* ordered Hf0.5Zr0.5O2 (Pc), Mn(Hf), polar orthorhombic phase, Hf and Zr in alternate (001) planes, charge +1, spin 2, about C1 symmetry, nucleus: Mn with 6 O at 1.87 to 1.99 Å, part of the defect and with the most spin: r2SCAN on HSE06 geometries (remark: transition-metal guests' couplings missed their lab check; a state with opposed spins is lower; the ground state is unsure; the orbital term is left out, and may be large) A_iso(⁵⁵Mn) -87.3 MHz, uniaxial hyperfine parameter b of manganese-55 (defined by A∥ = a + 2b) -5.20 MHz
* BN (F-43m), Mn(B), charge +2, spin 1, about Td symmetry, nucleus: Mn with 4 N at 1.73 Å, part of the defect and with the most spin: r2SCAN on HSE06 geometries (remark: transition-metal guests' couplings missed their lab check; the orbital term is left out, and may be large) A_iso(⁵⁵Mn) -33.4 MHz, uniaxial hyperfine parameter b of manganese-55 (defined by A∥ = a + 2b) 0.00 MHz